Simulation summary

SiO2 in C2, -0.75% uniaxial strain along [100] / LDA / strain energy 0.120 meV atom⁻¹ / uniaxial normal stress (compression negative) -0.319 GPa
Ga$_6$InP$_4$Sb$_3$ in #8 / r²SCAN / orientationally averaged effective hole mass (harmonic average) 0.133 m₀